According to r²SCAN, the point defect In_Si in 2H-carborundum (1 out of 18) (remark: doubtful: it includes the strain energy of another functional's geometry) has an energy of substitution of 4.3 eV.
At the GGA-PBEsol level, the point defect Y_Th in WThB4 (space group Cmmm) (1 out of 4) shows an energy of substitution of -0.2 eV.
According to GGA-PBE, Cl substituting for O (next to 3 Cd and 1 Zn) in CdZnO2 (space group R3m) (1 in 14) has an energy of substitution of 1.2 eV.
According to GGA-PBEsol, Hg substituting for In in In2GaAlO6 (space group P-6m2) (1 in 6) (remark: doubtful: it includes the strain energy of another functional's geometry) has an energy of substitution of 4.6 eV.
At the PET-OMat-S (machine-learned potential) level, the point defect Mn_Co in Co4NbTa (space group F-43m) (1 out of 16) shows an energy of substitution of -0.1 eV.
According to GGA-PBEsol, the point defect Ga_Ge (next to 4 Ge) in Ge3Si (space group P-4m2) (1 out of 24) (remark: doubtful: it includes the strain energy of another functional's geometry) has an energy of substitution of 0.1 eV.
At the r2SCAN+rVV10 level, the point defect Ga_Si in ZnAg2SiO4 (space group Pc) (1 out of 4) (remark: doubtful: it includes the strain energy of another functional's geometry) shows an energy of substitution of 4.9 eV.
At the GGA-PBE level, Sc substituting for Ti (site 2 of 2) in BaSr2Ti3O9 (space group P-3m1) (1 in 6) (remark: doubtful: it includes the strain energy of another functional's geometry) shows an energy of substitution of 1.1 eV.
At the GGA-PBE level, the point defect W_Mo in MoTaS4 (space group P-6m2) (+1% (0001) epitaxial strain, dopant fraction 1/4) (remark: doubtful: it includes the strain energy of another functional's geometry) shows an energy of substitution of 0.1 eV.
According to PET-OMat-S (machine-learned potential), the point defect Br_S (site 2 of 6) in Mo3TaS6Se2 (space group Pm) (1 out of 12) (remark: doubtful: it includes the strain energy of another functional's geometry) has an energy of substitution of 0.2 eV.
At the rev-vdW-DF2 level, the point defect In_Mo in MoWTe4 (space group P-6m2) (1 out of 4) shows an energy of substitution of 2.7 eV.
At the PET-OMat-S (machine-learned potential) level, the point defect In_Sc in thortveitite (scandium pyrosilicate) (space group C2/m) (1 out of 6) shows an energy of substitution of 5.1 eV.
At the r²SCAN level, O substituting for N (site 2 of 2) in Ta5NbN3 (space group Cm) (1 in 9) (remark: doubtful: it includes the strain energy of another functional's geometry) shows an energy of substitution of -0.4 eV.
According to RPBE, the point defect Ge_Si (site 1 of 4) in IrTi3Si4 (space group Pm) (1 out of 16) (remark: doubtful: it includes the strain energy of another functional's geometry) has an energy of substitution of 0.6 eV.
At the GGA-PBE level, the point defect Ga_Si (site 2 of 2) in GeSi5N8 (space group I-4) (1 out of 10) shows an energy of substitution of 2.6 eV.
According to GGA-PBEsol, the point defect La_Sr in cubic strontium titanium trioxide (space group Pm-3m) (1 out of 8) (remark: doubtful) has an energy of substitution of -1.2 eV.
At the MACE-MPA-0 (machine-learned potential) level, I substituting for Se in Pb3S2Se (space group I4/mmm) (1 in 5) shows an energy of substitution of 0.4 eV.
According to GGA-PBEsol, the point defect Sn_Si in SiO2 (silicon(IV) oxide) (space group P6_322) (1 out of 12) has an energy of substitution of 4.8 eV.
According to SCAN, the point defect Pb_Al (site 4 of 4) in Al2GaN3 (space group Cm) (1 out of 12) (remark: doubtful: it includes the strain energy of another functional's geometry) has an energy of substitution of 7.1 eV.
At the PBE+rVV10L level, the point defect Sn_Al (site 3 of 4) in Al4TeSeS2 (space group P3m1) (1 out of 16) (remark: doubtful: it includes the strain energy of another functional's geometry) shows an energy of substitution of 1.7 eV.
According to r2SCAN+rVV10+SOC, the point defect B_Si (next to 4 Si) in SnSi7 (space group P-43m) (1 out of 28) (remark: doubtful: it includes the strain energy of another functional's geometry) has an energy of substitution of 0.8 eV.
According to r²SCAN, Bi substituting for As in ilmenite-type LiAsO3 (space group R-3) (1 in 8) (remark: doubtful: it includes the strain energy of another functional's geometry) has an energy of substitution of 2.5 eV.
According to PET-OMat-S (machine-learned potential), the point defect Ru_Ga in GaP (gallium monophosphide) (space group P3m1) (1 out of 18) has an energy of substitution of 2.0 eV.
At the DFT-LDA level, the point defect Ga_Si in fluorite-type cobalt disilicide (space group Fm-3m) (1 out of 16) (remark: doubtful: it includes the strain energy of another functional's geometry) shows an energy of substitution of 0.7 eV.
According to GGA-PBEsol, the point defect S_As (site 3 of 3) in Al6PAs3Sb2 (space group P1) (1 out of 6) (remark: doubtful: it includes the strain energy of another functional's geometry) has an energy of substitution of -0.1 eV.
According to r²SCAN, the point defect C_B (site 1 of 2) in Sc3YB8 (space group P6/mmm) (1 out of 16) has an energy of substitution of 0.5 eV.
At the GGA-PBEsol level, Al substituting for C (site 5 of 5) in C5Si (space group P3m1) (under +0.75% of biaxial strain in the (0001) plane ({111} on the underlying cubic axes), 1 in 45) shows an energy of substitution of 2.9 eV.
According to r²SCAN, the point defect Mg_Ni (4-fold site) in Ni3S4 (trinickel tetrasulfide) (space group I4_1/amd) (1 out of 12) has an energy of substitution of -0.8 eV.
At the MACE-MPA-0 (machine-learned potential) level, the point defect Pb_In in delafossite copper indium oxide (1 out of 7) shows an energy of substitution of 1.7 eV.
According to PET-OMat-S (machine-learned potential), the point defect Mo_Ti in TiSb2 (titanium diantimonide) (space group I4/mcm) (1 out of 8) has an energy of substitution of 1.4 eV.
According to PET-OMAD-S (machine-learned potential), the point defect Ba_Cs in Hg2Cs (space group Fd-3m) (1 out of 8) has an energy of substitution of -0.4 eV.
According to MACE-MPA-0 (machine-learned potential), the point defect Pb_In in zinc-blende indium mononitride (1 out of 16) has an energy of substitution of 1.5 eV.